Calculated properties

compound & method & remark & neutral defect formation energy (hcp yttrium reference) [eV] \\
\hline
isolated yttrium adatom on an unsupported 2H-MoTe2 monolayer & HSE06 & not checked against measurements & 2.35 \\